First-principles data

Calculations on Ti5V14O24 in P-3m1 with r2SCAN+U yield a net moment of 0.00 μB/atom. With r2SCAN+rVV10, we obtain for AlNbMoO7 in P21 a computed band gap of 2.47 eV.